When BaSrCa2Pt (P4/mmm) is calculated with HSE06 hybrid DFT, the calculated band gap is 0.00 eV.
When SrBa3S4 (R-3m) is calculated with DFT-LDA, the calculated band gap is 2.03 eV.